Computed values

With PBEsol, we obtain for Ta (Im-3m, cubic) (under biaxial strain of +0.75% in the (001) plane) a bulk resistivity at room temperature of 12.8 uOhm cm. As measured, unstrained Ta (Im-3m) has a resistivity of 12.4 μΩ cm (bulk).
Calculations on titanium molybdenum aluminum carbide (TiMo3Al2C2) (P3m1, trigonal) with SevenNet-l3i5 (machine-learned potential) yield a volume of 13.6 Å^3/atom.
With PBE, we obtain for BCaNNi (P4/nmm, tetragonal) a volume of 11.9 Å^3/atom.
With LDA, we obtain for delafossite AlCuO2 (R-3m, rhombohedral) (under biaxial strain of -3% in the (0001) plane) a total energy per atom referenced to zero strain of 21.49 meV atom⁻¹ and a mean in-plane stress (negative in compression) of -12.72 GPa.